Simulation summary

r²SCAN gives Sc3CoC4 on InAlP2(001) an energy per unit interface area of -0.45 J/m². r²SCAN gives WSi2 on InP(001) an energy per unit interface area of 1.66 J/m². r²SCAN gives YSi on Si(111), with segregated O an energy per unit interface area of -0.63 J/m². r²SCAN gives VPt3 on O-terminated diamond(001) an energy per unit interface area of -1.60 J/m². r²SCAN gives Ni5Ga3 on SiGe(001) an energy per unit interface area of 0.35 J/m². r²SCAN predicts that ReB2 on 6H-SiC(0001) has an energy per unit interface area of 2.06 J/m². r²SCAN predicts that RuGa on ZnO(0001) has an energy per unit interface area of 1.50 J/m². r²SCAN gives PdH on AlSb(001) an energy per unit interface area of -0.85 J/m². r²SCAN predicts that Nb3Sb on 6H-SiC(0001) has an energy per unit interface area of 1.92 J/m². r²SCAN predicts that ScSi on Si(001), with segregated In has an energy per unit interface area of 1.09 J/m². r²SCAN predicts that La4Rh3 on AlGaAs2(001) has an energy per unit interface area of -0.91 J/m². r²SCAN predicts that NiSi2 on Si(001), with segregated Ti has an energy per unit interface area of 0.35 J/m². r²SCAN predicts that TiOs on ZnO(000-1) has an energy per unit interface area of -0.45 J/m². r²SCAN predicts that Mo3Ge on ZnO(10-10) has an energy per unit interface area of 1.50 J/m². r²SCAN predicts that InBi on CdTe(001) has an energy per unit interface area of 0.13 J/m². r²SCAN predicts that Mo3Si on Si(110), with segregated Se has an energy per unit interface area of 1.25 J/m². r²SCAN predicts that Fe3Si on c-BN(001) has an energy per unit interface area of 4.69 J/m². r²SCAN predicts that TiN on AlN(0001) has an energy per unit interface area of 1.29 J/m². r²SCAN predicts that ZrZn on CdTe(110) has an energy per unit interface area of 0.35 J/m². r²SCAN gives ScSn2 on c-BN(001) an energy per unit interface area of 3.12 J/m². r²SCAN predicts that ScNi2 on BeTe(001) has an energy per unit interface area of 0.46 J/m². r²SCAN predicts that WB on c-BN(110) has an energy per unit interface area of 4.20 J/m². r²SCAN predicts that Zr2Rh on 3C-SiC(001) has an energy per unit interface area of 1.31 J/m². r²SCAN predicts that ZrPd3 on Ga2AsP(110) has an energy per unit interface area of 0.99 J/m². r²SCAN predicts that NiGa on AlGaAs2(110) has an energy per unit interface area of 1.02 J/m². r²SCAN predicts that Cr3Si on Si(001), with segregated H has an energy per unit interface area of 1.76 J/m². r²SCAN gives IrGe on diamond(111) an energy per unit interface area of 3.31 J/m². r²SCAN gives ScSi on O-terminated diamond(111) an energy per unit interface area of -5.55 J/m². r²SCAN predicts that RhSi on N-terminated diamond(111) has an energy per unit interface area of 4.66 J/m². r²SCAN gives Ni3Si on Si(110), with segregated Ga an energy per unit interface area of 0.58 J/m². r²SCAN predicts that PtZn on Ge(110) has an energy per unit interface area of 0.60 J/m². r²SCAN predicts that ZrGe2 on 3C-SiC(001) has an energy per unit interface area of 1.94 J/m².